Computed values

compound & space group & system & functional & remark & result \\
\hline
amorphous InGaZnO4 & - & O atom (bonded to 3 Ga; to 1 In and 2 Ga without the defect; 3.70 Å from the defect) at an O vacancy with one H 3.4 Å away (charge -1; as H on metal; the missing O was bonded to 3 In and 1 Ga; the metals nearest to the vacant site are Ga at 1.5 Å, Zn at 1.9 Å, Ga at 2.2 Å, Zn at 3.2 Å and Ga at 3.3 Å) & r2SCAN & such values missed their lab check; a learned potential made the glass; metals trap two of the electrons, and in HSE06 such forms are almost never as stable as charge +1 & ¹⁷O NMR quadrupolar coupling parameter C_Q 4.51 MHz; electric-field-gradient (EFG) asymmetry η 0.34 \\
fluorinated monoclinic HfO2(001), with 7.6 bridging F per nm² & - & surface O atom (bonded to 2 Hf, and to Hf of the adsorbate; 0.1 Å below the adsorbate-free surface's top heavy atom) beside intact adsorbed HfCp(NMe2)3, coverage 0.95 per nm² & r2SCAN ΔSCF on r2SCAN+rVV10 geometries & its lab check passed, but had no case like this; one of several forms of this termination; the surface is metastable, as it has a lower form & O 1s binding energy (referenced to the vacuum level of the adsorbate-free surface, calibrated to one measured line) 536.03 eV; ΔE_B(O 1s) relative to the substrate line -0.41 eV; initial-state component of the O 1s binding energy shift with respect to the substrate line -0.41 eV; final-state term of ΔE_B(O 1s) relative to the substrate peak 0.00 eV \\
BiSbTe3 & P2/m & B on Te's site, an ordered alloy, on the 2n site with 1 Sb + 2 Bi neighbours at a mean 3.04 Å & HSE06 & this charge state isn't settled & minimum B–Te interatomic distance in charge state -1 2.28 Å; B off-site displacement, q = -1 0.36 Å; minimum B–Te interatomic distance in charge state -3 2.25 Å; B off-site displacement, q = -3 0.48 Å \\
the gas-phase protolysis Co(tmeda)Cl2 + (CH3)3CNH2 → Co((CH3)3CNH)(tmeda)Cl + HCl & - & tmeda: tetramethylethylenediamine & r2SCAN-D4//ωB97X-D3(BJ) & the same calculation in ωB97M-V missed its lab check on transition metals' reaction enthalpies & heat of reaction ΔH at 298 K 119.0 kJ/mol \\
bare (0001)-oriented cobalt surface & - & Cl atom (bonded to 3 Co of the surface; one of 3 alike) of the adsorbed product of the step MoCl3* → MoCl2* + Cl* (earlier: MoCl5 dissociates at its bond to Cl, then the fragment gives Cl to the face), adsorption density 1.19 nm⁻² & RPBE ΔSCF on r2SCAN+rVV10 geometries & its lab check passed, but had no case like this; the product may have lower forms & Cl 2p3/2 core-level binding energy (CLBE, Fermi-level reference, aligned to one measured peak) 198.61 eV \\
amorphous In-Ga mixed oxide with a molar In-to-Ga ratio of 1:5 & - & Ga atom (bonded to 4 O; 3.62 Å from the defect) at interstitial H (charge -1; as a hydroxyl; nearest metals Ga at 2.5 Å, Ga at 2.6 Å, Ga at 2.8 Å, Ga at 3.0 Å and Ga at 3.2 Å) & r2SCAN & such values missed their lab check; a learned potential made the glass; metals trap two of the electrons, and in HSE06 such forms are almost never as stable as charge +1; includes a lasting rearrangement of the glass & ⁷¹Ga C_Q -19.5 MHz; electric-field-gradient (EFG) asymmetry η 0.53 \\
Al(C₂H₅)₂* + Ti(CH₃)Cl₃* → Al(C₂H₅)₂Cl* + Ti(CH₃)Cl₂* step on the (110) surface of Al₃Ti with Al termination & - & - & harmonic transition-state theory on RPBE//rev-vdW-DF2 & further bonds break past the saddle & lg(k_f/s⁻¹) at 200 °C, site-normalised, unit coverages 5.3; lg(k_f/s⁻¹) at 300 °C, site-normalised, unit coverages 6.5; lg(k_f/s⁻¹) at 400 °C, site-normalised, unit coverages 7.4; log10 of the reverse rate constant in s⁻¹ at 300 °C, per site at unit coverages 8.7 \\
the first transition state in the aqueous oxidation of the Si-H bond of Si(OSiH3)2(SiH3)-H (a cluster model of silicon's native oxide) by H2SO5 & - & 3 further explicit waters, etchant at 1 mol/L, its parts already together, multistep oxidation; at this point: Si-O forms and 3 H transfers & B3LYP-D4/C-PCM & - & Si–H distance to the leaving group 1.469 Å; magnitude of the imaginary wavenumber 265 cm^-1; length of the forming Si–O bond 1.943 Å; angle between the incoming and leaving groups at the reaction center 88 deg \\
Ti solute at the fcc Ir Σ7 (321)[1̄11] STGB & - & solute coverage of 1.21 nm⁻² & PBEsol & the same calculation in r2SCAN missed its lab check; the solute's site lies off the boundary plane & lowest segregation energy E_seg,min with respect to the most stable solute site in bulk Ir (negative if bound) -0.04 eV \\
Pt_4 cluster on the clean RuO₂(110) surface & - & putative global minimum, unreacted with the surface & PBEsol & the same calculation in r2SCAN+rVV10 missed its lab check; the program warned about an electronic state; the slab's magnetism may be an artefact & binding energy per atom relative to free atoms (positive = bound) 4.95 eV \\
amorphous InGaZnO_x (In/Ga/Zn molar ratio 4/1/1) & - & In atom (bonded to 5 O; 3.92 Å from the defect) at an O vacancy with one H 4.0 Å away (charge -1; as H on metal; the missing O was bonded to 4 In; the metals nearest to the vacant site are In at 1.7 Å, In at 1.9 Å, In at 2.0 Å, Zn at 3.7 Å and Ga at 3.8 Å) & r2SCAN & not checked against measurements; a learned potential made the glass; metals trap two of the electrons, and in HSE06 such forms are almost never as stable as charge +1; without the cell's charged background, about 0.2 eV higher per unit of positive charge; with the core hole its sign may differ & initial-state In 1s core-level binding energy shift relative to the In average in the defect-free film -0.14 eV; initial-state ΔBE(In 1s) vs. the same atom without the defect 0.00 eV \\
Zn2SnO4 & P4122 & Gd on Sn's site & HSE06 & not checked against measurements & maximum stable charge state 1 e; lowest stable net charge -1 e \\
gas-phase ion-pair formation e⁻ + PtMe3(NH2) → PtMe2(NH2)⁺ + CH3⁻ + e⁻ & - & - & r2SCAN-D4//ωB97X-D3(BJ) & not checked against measurements & thermodynamic threshold energy at 0 K 9.19 eV \\
individual Ag adatom at the Al(111) B-step with triangular microfacets & - & - & transition-state theory on RPBE with r2SCAN+rVV10's prefactor & the same calculation in r2SCAN+rVV10 missed its lab check on barriers; only a scale, as the barrier is under 3 kT & adatom jump rate per path on the terrace at 25 °C 1.2e+11 s⁻¹; adatom jump rate per path on the terrace at 100 °C 1.9e+11 s⁻¹; adatom jump rate per path on the terrace at 250 °C 3.4e+11 s⁻¹; adatom jump rate per path on the terrace at 400 °C 4.7e+11 s⁻¹ \\
bare Ru(0001) & - & band of the symmetric N-C stretch of CH3 bonded to N (one mode per cell) at the reacting site before the step SiMe3* → SiMe2* + Me* (earlier: SiMe3(NMe2) dissociates at its bond to NMe2), 1.0 nm² cell & r2SCAN+rVV10 & - & mean internuclear distance r of the bonds taking part in the stretch 1.462 Å; longitudinal Cartesian force constant between the bonded atoms 18.5 eV/Å² \\
N vacancy decorated with 2 F atoms in the interfacial region of Si₃N₄ on the polar faces of Al₀.₂₅Ga₀.₇₅N & - & in Al₀.₂₅Ga₀.₇₅N, 1.4 Å from the metal-polar Al₀.₂₅Ga₀.₇₅N(0001)/Si₃N₄ interface (no. 1) & r2SCAN & one site in one model; not checked against measurements & binding energy (positive if bound) relative to 2 separate atoms of interstitial F 6.0 Å into the Al0.25Ga0.75N (Fermi level at the VBM of Al0.25Ga0.75N) 8.83 eV; binding energy (positive if bound) relative to 2 separate atoms of interstitial F 6.0 Å into the Al0.25Ga0.75N (Fermi level at mid-gap of Al0.25Ga0.75N) 6.10 eV; binding energy (positive if bound) relative to 2 separate atoms of interstitial F 6.0 Å into the Al0.25Ga0.75N (Fermi level at the CBM of Al0.25Ga0.75N) 3.66 eV \\
cation–anion co-doped tetragonal Hf₀.₅Zr₀.₅O₂ (P42/nmc) with La on 6.25% of cation sites and H on 3.12% of anion sites & - & σ = 0, single SQS configuration, Hf₁₅Zr₁₅La₂O₆₂H₂ & r2SCAN+rVV10 & not checked against measurements & orientationally averaged ε_∞ 4.93 \\
diamond-cubic Ge & Fd-3m & vacancy of Ge next to a vacancy of Ge, in its lowest form at each charge & DD-r2SCAN & the spin is unsure & algebraically smallest eigenvalue of P_ij, the elastic dipole tensor, in the -2 charge state with E_F at the valence-band edge (positive if the crystal expands) -15.4 eV; intermediate principal value of the elastic dipole tensor (positive = expansive) for charge state -2, Fermi level at the VBM -15.4 eV; P_max(q = -2, E_F = E_VBM), largest eigenvalue of the elastic dipole tensor (positive = expansion) -8.8 eV \\
GaN(0001) with three Cl for every four top Ga atoms and adsorbed O₃ & - & coverage 0.95 per nm², reacted: 2 of its O on 1 Ga, Cl came loose from the slab, and in the surface 4 Ga-Cl bonds opened and 2 Ga-Cl bonds formed & ωB97M-V//r2SCAN+rVV10 & not checked against measurements; the slab has an unscreened polarization field; other products may be lower & reaction energy for chemisorption from the gas, with reaction at the surface (negative = exothermic) 0.13 eV \\
(111) facet of Y₂O₃ in the bixbyite structure, hydroxylated to 3.1 bridging OH per nm² & - & C atom (in C3H9Si; bonded to 3 H and Si; C-Si 1.87 Å; one of 2 alike) of reacted SiMe3Cl (split into C3H9Si (on O) and Cl (on Y)), adsorption density 0.52 nm⁻² & PBEsol ΔSCF on r2SCAN+rVV10 geometries & its lab check passed, but had no case like this; other products may be lower & C 1s binding energy (referenced to the vacuum level of the adsorbate-free surface, calibrated to one measured line) 288.24 eV \\
decomposition of adsorbed Al(CH₃)₂Cl to adsorbed Al(CH₃)Cl and CH₃ over Al/Sc-terminated Al₃Sc(111) with 10.3 preadsorbed scandium atoms per square nanometer & - & 1.16 nm² surface supercell & rev-vdW-DF2 & this method missed its lab check on clean surfaces' barriers; the surface itself rearranges; the program warned about an electronic state; an adsorbed state may be short-lived; it may split as it lands; the barrier may be too high, as the path starts above the reactants' lowest state & E_a from the adsorbed reactant 0.70 eV \\
oxygen interstitial near the heterointerface of an amorphous Al₂O₃ film on amorphous InGa₃Zn₂O₈ & - & 1.9 Å into the amorphous InGa3Zn2O8 from interface 1, bonded to 2 Ga + 1 Zn at charge +1, bonded to 1 Ga + 1 In + 1 Zn at charge -2 & HISS & one site in one model; includes a wider rearrangement of the stack; the defect moves or rebonds away from this site; not converged with the cell's size; its depth differs with its charge; the same calculation in HSE06 missed its lab check & effective U for charge state -1 -1.77 eV \\
(001)-oriented anatase TiO₂ after surface hydroxylation (4.7 × 10¹⁴ terminal OH groups/cm²) & - & C atom (bonded to H and 2 C; one of 3 alike) of intact adsorbed pyridine, adsorption density 0.78 nm⁻² & PBEsol ΔSCF on r2SCAN+rVV10 geometries & not checked against measurements; the real surface's full reconstruction is left out & C 1s XPS binding-energy shift relative to C bonded to H and 2 C in pyridine vapour, averaged over 3 such atoms -0.22 eV \\
polar orthorhombic HfO₂ (space group Pca2_1) with 3.12% of the cations replaced by Mg and 3.12% by Mo & - & stress-free, one Hf₃₀MgMoO₆₄ SQS, monodomain, 1 = long axis, 3 = polarization direction with fluorite as the nonpolar reference & PBEsol & not checked against measurements & piezoelectric coefficient d33 -1.9 pm/V; piezoelectric coefficient d31 -4.4 pm/V; piezoelectric coefficient d32 -1.8 pm/V; piezoelectric coefficient d15 -3.4 pm/V; piezoelectric coefficient d24 8.1 pm/V; d33,f (clamped film, along c) -3.74 pm/V \\
vitreous GeS₂ & - & reaction Ge-S + HBr → Ge-Br + H-S of one molecule with one Ge-S bond, site selected as typical, Ge–S distance 2.27 Å, first shell of 4 S for the attacked Ge and 2 Ge for the leaving S, Ge–S–Ge = 82° & transition-state theory on r2SCAN+rVV10 & not checked against measurements; a learned potential made the glass; rough, as the saddle's unstable mode wasn't resolved; no tunnelling or back reaction & log₁₀ A (pre-exponential factor A in s⁻¹, with zero-point correction, 25 °C) 11.9; log10 of the first-order rate constant in s⁻¹ at 400 °C for a molecule adjacent to the bond 4.2; decadic logarithm of the rate in s⁻¹, normalised per bond, with the dissolved molecules in equilibrium with 1 bar of gas at 400 °C -0.8; log₁₀ A (pre-exponential factor A in s⁻¹, with zero-point correction, 400 °C) 12.3; log10 of the first-order rate constant in s⁻¹ at 900 °C for a molecule adjacent to the bond 7.7; decadic logarithm of the rate in s⁻¹, normalised per bond, with the dissolved molecules in equilibrium with 1 bar of gas at 900 °C 1.9 \\
amorphous In-Zn mixed oxide with a molar In-to-Zn ratio of 1:2 & - & In atom (with a share of the trapped electrons; neighbours O at 2.09, 2.09, 2.10 and 2.20 Å; nearest metal In at 2.79 Å; 5.31 Å from the defect) at interstitial H (charge -1; as a hydroxyl; nearest metals Zn at 2.3 Å, Zn at 2.4 Å, In at 2.8 Å, Zn at 3.0 Å and In at 3.0 Å) & LAK ΔSCF on r2SCAN geometries & not checked against measurements; a learned potential made the glass; it may ionize in a larger cell; metals trap two of the electrons, and in HSE06 such forms are almost never as stable as charge +1; without the cell's charged background, about 0.2 eV higher per unit of positive charge & In 3d core-level shift (CLS) from the mean In binding energy in the pristine film -0.33 eV \\
sinoite (Si₂N₂O) & - & B replacing Si paired with B replacing Si (BSi–BSi), q = -1, S = 1/2, approximately C1 symmetry & r2SCAN on HSE06 geometries & - & net unpaired spin on all boron atoms combined -0.03 electrons; net unpaired spin on all nitrogen atoms combined 0.93 electrons; net unpaired spin on all oxygen atoms combined 0.09 electrons; net unpaired spin on all silicon atoms combined 0.01 electrons \\
TaF₅ on the Si-terminated (101̄2) surface of TaSi₂ precovered with 7.9 Cl/nm² & - & 1.53 nm² surface supercell & RPBE//rev-vdW-DF2 & the same calculation in rev-vdW-DF2 missed its lab check on clean surfaces; the surface itself rearranges; the layer rearranges into a lower form than its reference; may include a further rebuilding of the surface & binding energy to the surface (negative if bound) 0.28 eV \\
short-circuited TaN(111)/Hf₀.₅Zr₀.₅O₂(001)/TaN(111) capacitor with a polar Pca2_1 film and Ta-terminated electrodes & - & 8 cation planes thick, ordered alloy, rock-salt TaN strained to fit the film, abrupt single-domain model, polarization counted from cubic fluorite, with 1 O added for each outermost cation at its top interface, at the top electrode & LDA on r2SCAN+rVV10 geometries & the same calculation in r2SCAN+rVV10 missed its lab check; an electrode reconstructed; includes any change in the interface's bonding & Δφ_Bn on switching P from pointing toward the electrode to pointing away from it 0.08 eV \\
Ni3Si & Pm-3m & Mg on Ni's site & PBEsol on r2SCAN geometries & not checked against measurements & heat of solution of magnesium (references: bulk Mg and bulk Ni) 0.94 eV \\
amorphous InGaZnO_x (In/Ga/Zn molar ratio 5/1/6) & - & O atom (bonded to 1 In, 1 Ga and 1 Zn; to 2 In, 1 Ga and 1 Zn without the defect; 3.22 Å from the defect) at an O vacancy (charge +2; the missing O was bonded to 2 In and 2 Zn; nearest metals In at 2.2 Å, Zn at 2.5 Å, Zn at 2.5 Å, Zn at 2.9 Å and Zn at 3.2 Å) & HSE06 on r2SCAN geometries & such values missed their lab check; a learned potential made the glass; includes a lasting rearrangement of the glass & ¹⁷O NMR quadrupolar coupling parameter C_Q 5.70 MHz \\
amorphous InGaZnO_x (In/Ga/Zn molar ratio 2/1/3) & - & Zn atom (with a share of the trapped electrons; neighbours O at 1.90 and 2.01 Å; nearest metal In at 2.55 Å; 1.17 Å from the defect) at an O vacancy (charge 0; the missing O was bonded to 1 In and 2 Zn; nearest metals Zn at 1.2 Å, In at 1.8 Å, Zn at 2.5 Å, Zn at 3.3 Å and Zn at 3.3 Å) & LAK ΔSCF on r2SCAN geometries & not checked against measurements; a learned potential made the glass & Zn 2p core-level shift (CLS) from the mean Zn binding energy in the pristine film 0.58 eV \\